DFT results

compound	space group	case	method	remark	energy relative to the Cm order with 68% unlike pairs [meV/atom]
Cu₂HgAl₂S₅ (copper mercury aluminum sulfide)	P1, #1	Cm atomic arrangement with 37% mixed pairs	MACE-MPA-0 (machine-learned potential)	doubtful: it relaxed to a cell whose proportions differ from the given one's by over 8%	87.75